{"compound": "Al3Pt2", "space_group": "P-3m1", "system": "+2.4% axial strain in the [0001] direction", "method": "r²SCAN", "minimum optical phonon frequency ω_min at the Γ point (imaginary modes negative) [cm-1]": 109.7}
{"compound": "Cl6RaSn", "space_group": "R-3", "method": "PBEsol", "minimum optical phonon frequency ω_min at the Γ point (imaginary modes negative) [cm-1]": 34.39}
{"compound": "Hf2V2SiGe", "space_group": "I4mm", "method": "PET-OMat-S (machine-learned potential)", "minimum optical phonon frequency ω_min at the Γ point (imaginary modes negative) [cm-1]": 104.1}
{"compound": "In2S8Zn5", "space_group": "I-4m2", "method": "PET-OMat-S+D3(BJ) (machine-learned potential)", "minimum optical phonon frequency ω_min at the Γ point (imaginary modes negative) [cm-1]": 47.81}
{"compound": "Ir2NiSn", "space_group": "P4/mmm", "method": "r²SCAN", "minimum optical phonon frequency ω_min at the Γ point (imaginary modes negative) [cm-1]": 91.63}
{"compound": "GaNiTa", "space_group": "F-43m", "method": "SevenNet-l3i5 (machine-learned potential)", "minimum optical phonon frequency ω_min at the Γ point (imaginary modes negative) [cm-1]": 156.1}
{"compound": "NiRhTa4", "space_group": "I422", "method": "r²SCAN", "minimum optical phonon frequency ω_min at the Γ point (imaginary modes negative) [cm-1]": 85.54}
{"compound": "C2CuGaMn4", "space_group": "P-6m2", "method": "MACE-MPA-0 (machine-learned potential)", "minimum optical phonon frequency ω_min at the Γ point (imaginary modes negative) [cm-1]": 69.70}
{"compound": "VMnAl2", "space_group": "P4/mmm", "method": "r²SCAN", "remark": "doubtful", "minimum optical phonon frequency ω_min at the Γ point (imaginary modes negative) [cm-1]": 172.7}
{"compound": "Ag3AuS2", "space_group": "R32", "method": "PBEsol", "minimum optical phonon frequency ω_min at the Γ point (imaginary modes negative) [cm-1]": 40.60, "mean clamped-ion dielectric constant": 9.161, "orientationally averaged refractive index in the long-wavelength limit": 3.027}
{"compound": "Mn2Ni3Pt2Ru3", "space_group": "P4/mmm", "method": "PBEsol", "minimum optical phonon frequency ω_min at the Γ point (imaginary modes negative) [cm-1]": 59.80}
{"compound": "GaPt2SiZn4", "space_group": "P-6m2", "method": "PET-OMAD-S (machine-learned potential)", "minimum optical phonon frequency ω_min at the Γ point (imaginary modes negative) [cm-1]": -32.35}
{"compound": "K2LiP", "space_group": "Cmcm", "method": "PBEsol", "minimum optical phonon frequency ω_min at the Γ point (imaginary modes negative) [cm-1]": 75.41}
{"compound": "In2Pb", "space_group": "Fm-3m", "method": "vdW-DF-cx", "minimum optical phonon frequency ω_min at the Γ point (imaginary modes negative) [cm-1]": 82.18}
{"compound": "GeSi5", "space_group": "P-3m1", "system": "-1% uniaxial strain along [0001]", "method": "CHGNet 0.3.0 (machine-learned potential)", "minimum optical phonon frequency ω_min at the Γ point (imaginary modes negative) [cm-1]": 33.89}
{"compound": "Ba10N4SeS3", "space_group": "P1", "method": "PET-OMAD-S (machine-learned potential)", "minimum optical phonon frequency ω_min at the Γ point (imaginary modes negative) [cm-1]": 33.53}
{"compound": "BaIn2Sb2Sr", "space_group": "P-3m1", "method": "PET-MAD-S 1.6 (machine-learned potential)", "minimum optical phonon frequency ω_min at the Γ point (imaginary modes negative) [cm-1]": 56.94}
{"compound": "F3NaZn", "space_group": "R3c", "method": "LDA", "minimum optical phonon frequency ω_min at the Γ point (imaginary modes negative) [cm-1]": 128.8}
{"compound": "W4Ni", "space_group": "I4/m", "method": "SevenNet-l3i5 (machine-learned potential)", "minimum optical phonon frequency ω_min at the Γ point (imaginary modes negative) [cm-1]": 105.5}
{"compound": "CaCrMnP2", "space_group": "I-4m2", "method": "PET-OMat-S (machine-learned potential)", "minimum optical phonon frequency ω_min at the Γ point (imaginary modes negative) [cm-1]": 173.4}
{"compound": "Al5Co4Ti", "space_group": "P4/mmm", "method": "MACE-MPA-0 (machine-learned potential)", "minimum optical phonon frequency ω_min at the Γ point (imaginary modes negative) [cm-1]": 98.20}
{"compound": "NdOS2Sc", "space_group": "P4/nmm", "method": "MACE-MPA-0 (machine-learned potential)", "minimum optical phonon frequency ω_min at the Γ point (imaginary modes negative) [cm-1]": 47.85}
{"compound": "Mo3NP", "space_group": "Cmcm", "method": "MACE-MPA-0 (machine-learned potential)", "minimum optical phonon frequency ω_min at the Γ point (imaginary modes negative) [cm-1]": 49.05}
{"compound": "Cu7W", "space_group": "Fm-3m", "method": "HSE06", "minimum optical phonon frequency ω_min at the Γ point (imaginary modes negative) [cm-1]": 49.82}